Computed values

Q: What does r2SCAN meta-GGA give for Ti4Co3Cu (Im-3m)?
A: The crystal density is 6.57 g/cm³, the E_coh per atom is 4.91 eV per atom and the DOS at EF is 0.521 per eV per atom.

Q: What does r2SCAN meta-GGA give for potassium metaantimonate (KSbO3) (P-31m)?
A: The formation energy is -1.66 eV per atom.

Task: estimate the r2SCAN+rVV10 result for LaTh2PS4 (Pnma).
Answer: formation energy -2.17 eV per atom

Task: estimate the DD-RSH-CAM with spin-orbit coupling result for Ca3PBr3 (Pm-3m).
Answer: computed band gap 3.31 eV

Task: estimate the r2SCAN+rVV10 result for TaMoO4 (P2/c).
Answer: net magnetic moment μ 0.00 μB/atom

Task: estimate the PET-OMAD, quasi-harmonic to first order (on a structure that the potential relaxed and DFT didn't) result for Ta4SiO12 (I-4).
Answer: direction-averaged linear CTE at 300 K (MLIP) 1.3 ppm/°C, average linear CTE (300–1000 K, MLIP) 2.3 ppm/°C, mean Grüneisen constant at 300 K using a machine-learned force field 0.24, a-axis CTE at 300 K (MLIP) 1.6 ppm/°C, linear thermal expansion coefficient along the b axis at 300 K from a machine-learned potential 1.6 ppm/°C and axial thermal expansivity (1/c)(dc/dT) at 300 K from an ML potential 0.7 ppm/°C

Task: estimate the HSE06 hybrid DFT result for silver hexaselenohypodiphosphate (Ag2PSe3) (P312).
Answer: computed minimum direct band gap 1.47 eV

Task: estimate the r2SCAN+U result for Cs2FeO3 (Cmcm).
Answer: crystal density 4.56 g/cm³ and decomposition energy ΔEd (compound minus competing phases) 53 meV per atom

Task: estimate the r2SCAN+U+rVV10 result for Cr2B2O5 (P-1).
Answer: net magnetic moment μ 0.00 μB/atom

Task: estimate the r2SCAN+rVV10 result for potassium tetrachlorochromate(II) (K2CrCl4) (P21/c) (remark: the magnetic order is undecided).
Answer: maximum local moment m_max 3.44 μ_B, magnetization 0.25 T and FM stabilisation energy against the most favourable competing order 0.0 meV per magnetic atom

Q: What does r2SCAN meta-GGA give for Co2FeS4 (Imma)?
A: The formation energy is -0.48 eV per atom.

Q: What does HSE06 hybrid DFT give for LaCuZnAs2 (Cm)?
A: The computed minimum direct band gap is 1.12 eV.